Compound & Space group & Case & Functional & Remark & Result \\
\hline
NbOBrI & - & nanosheet, both in-plane lattice constants changed by +0.75% & DFT-PBEsol & - & energy relative to the unstrained cell 0.994 meV/atom; mean in-plane stress, positive in tension 0.665 N/m \\
CoAuCu$_{2}$Sn$_{4}$ & P2/m & -1% biaxial strain parallel to (001) & MACE-MPA-0 (machine-learned potential) & - & energy relative to the unstrained cell 1.474 meV/atom; mean in-plane stress, positive in tension -1.197 GPa \\
hexagonal close-packed lutecium & - & -2.25% strain applied along the [0001] axis & PET-OMAD-S (machine-learned potential) & - & energy relative to the unstrained cell 3.923 meV/atom; uniaxial stress, positive in tension -2.063 GPa \\
TaTiRu$_{3}$Co$_{3}$ & P4mm & -2% biaxial strain parallel to (001) & PET-OMat-S (machine-learned potential) & - & energy relative to the unstrained cell 8.406 meV/atom; mean in-plane stress, positive in tension -5.475 GPa \\
WMo$_{3}$S$_{5}$Se$_{3}$ & Cm & +0.75% biaxial strain parallel to (100) & PBE+D3(BJ) & - & energy relative to the unstrained cell 1.644 meV/atom; mean in-plane stress, positive in tension 1.904 GPa \\
CsKNO$_{8}$I & I-4m2 & +2.4% strain along [110], no Poisson relaxation & PET-MAD-S 1.6 (machine-learned potential) & - & energy relative to the unstrained cell 0.924 meV/atom; uniaxial stress, positive in tension 0.622 GPa \\
MgCoO$_{2}$ & Pmn2$_{1}$ & +1% biaxial strain parallel to (010) & PET-OMat-S (machine-learned potential) & - & energy relative to the unstrained cell 1.214 meV/atom; mean in-plane stress, positive in tension 1.557 GPa \\
Cu$_{2}$AuAg & Pmm2 & +1% biaxial strain parallel to (001) & DFT-PBEsol & - & energy relative to the unstrained cell 1.778 meV/atom; mean in-plane stress, positive in tension 2.068 GPa \\
tungstic oxide & P1 & -2.25% biaxial strain parallel to (001) & DFT-PBE & - & energy relative to the unstrained cell 6.358 meV/atom; mean in-plane stress, positive in tension -2.812 GPa \\
Mg$_{2}$SSe & P-4m2 & -2% biaxial strain parallel to (001) & r²SCAN+rVV10 & - & energy relative to the unstrained cell 3.210 meV/atom; mean in-plane stress, positive in tension -1.098 GPa \\
Mo4S7Se & Pm & +1.5% uniaxial strain along [010] & GFN1-xTB (tight binding) & doubtful: it relaxed to a cell whose proportions differ from the given one's by over 8% & energy relative to the unstrained cell 1.664 meV/atom; uniaxial stress, positive in tension 1.906 GPa \\
HfTiS$_{4}$ & I-4m2 & +1.5% biaxial (100) strain at constant perpendicular cell length & PET-OMat-S (machine-learned potential) & - & energy relative to the unstrained cell 3.992 meV/atom; mean in-plane stress, positive in tension 1.861 GPa \\
HfZrSn$_{2}$Se$_{8}$ & - & nanosheet, both in-plane lattice constants changed by +1.5% & PET-OMAD-S (machine-learned potential) & - & energy relative to the unstrained cell 3.942 meV/atom; mean in-plane stress, positive in tension 0.987 N/m \\
Sn$_{2}$GeSiO$_{8}$ & Pm & -3% biaxial strain parallel to (001) & SevenNet-l3i5 (machine-learned potential) & - & energy relative to the unstrained cell 18.19 meV/atom; mean in-plane stress, positive in tension -9.206 GPa \\
HfZr3Se8 & P-3m1 & +0.5% biaxial strain in the (0001) plane & r²SCAN+rVV10 & - & energy relative to the unstrained cell 0.557 meV/atom; mean in-plane stress, positive in tension 0.692 GPa \\
LuAuGe & P63mc & +0.5% uniaxial strain along [0001] & DFT-PBE & - & energy relative to the unstrained cell 0.149 meV/atom; uniaxial stress, positive in tension 0.536 GPa \\
SnGe$_{2}$Te$_{3}$ & P-3m1 & +2% biaxial (0001) strain at constant perpendicular cell length & DFT-PBEsol & - & energy relative to the unstrained cell 7.702 meV/atom; mean in-plane stress, positive in tension 2.261 GPa \\
ZnHgSSe & R3m & -1% strain applied along the [11-20] axis & DFT-PBEsol & - & energy relative to the unstrained cell 0.463 meV/atom; uniaxial stress, positive in tension -0.580 GPa \\
LuNbSe$_{4}$ & - & nanosheet, in-plane uniaxial ε = +1.5%, ⊥ shortest lattice translation & PET-OMat-S (machine-learned potential) & - & energy relative to the unstrained cell 1.472 meV/atom; uniaxial stress, positive in tension 0.756 N/m \\
TaMoCo$_{2}$ & Cmmm & +1.2% [001]/[100] shear strain & revTPSS & - & energy relative to the unstrained cell 0.175 meV/atom; shear stress 0.350 GPa \\
Y3Sc2InN6 & Pm & +5.4% shear strain between [100] and [010] & PET-MAD-S 1.6+D3(BJ) (machine-learned potential) & - & energy relative to the unstrained cell 14.66 meV/atom; shear stress 6.676 GPa \\
HfZrTiN$_{3}$ & C2/m & +0.5% biaxial strain parallel to (001) & PET-OMat-S (machine-learned potential) & - & energy relative to the unstrained cell 0.699 meV/atom; mean in-plane stress, positive in tension 2.044 GPa \\
CdHgSSe & R3m & +0.8% strain applied along the [0001] axis & LAK & - & energy relative to the unstrained cell 0.342 meV/atom; uniaxial stress, positive in tension 0.525 GPa \\
β-tritin tetranitride & - & -3% biaxial (0001) strain at constant perpendicular cell length & PET-OMAD-S+D3(BJ) (machine-learned potential) & - & energy relative to the unstrained cell 24.00 meV/atom; mean in-plane stress, positive in tension -8.435 GPa \\
W$_{2}$MoN$_{3}$ & Imm2 & +1.2% biaxial strain parallel to (001) & SevenNet-0 (machine-learned potential) & - & energy relative to the unstrained cell 4.818 meV/atom; mean in-plane stress, positive in tension 6.090 GPa \\
Co$_{3}$NiSi$_{8}$ & Pmmm & +2% biaxial strain parallel to (001) & DFT-PBEsol & - & energy relative to the unstrained cell 9.896 meV/atom; mean in-plane stress, positive in tension 5.955 GPa \\
Co4GeSi3 & R3 & -1% biaxial strain in the (0001) plane & DFT-PBEsol & - & energy relative to the unstrained cell 2.907 meV/atom; mean in-plane stress, positive in tension -4.290 GPa \\
In$_{2}$PAs & P3m1 & +2% biaxial strain parallel to (0001) & DFT (LDA) & - & energy relative to the unstrained cell 8.044 meV/atom; mean in-plane stress, positive in tension 2.429 GPa \\
GeSb$_{2}$SeTe$_{3}$ & - & nanosheet, both in-plane lattice constants changed by +0.5% & DFT-PBEsol & - & energy relative to the unstrained cell 0.364 meV/atom; mean in-plane stress, positive in tension 0.581 N/m \\
GaAl$_{5}$N$_{3}$P$_{3}$ & Cm & -0.5% biaxial strain parallel to (001) & DFT-PBEsol & - & energy relative to the unstrained cell 0.409 meV/atom; mean in-plane stress, positive in tension -0.839 GPa \\
HgZn$_{3}$Se$_{2}$Te$_{2}$ & Pmm2 & +1% biaxial (001) strain at constant perpendicular cell length & DFT-r2SCAN & - & energy relative to the unstrained cell 1.779 meV/atom; mean in-plane stress, positive in tension 1.098 GPa \\
In4Ga3AlN8 & Pm & -2% biaxial strain in the (001) plane & GFN1-xTB (tight binding) & - & energy relative to the unstrained cell 4.899 meV/atom; mean in-plane stress, positive in tension -2.697 GPa \\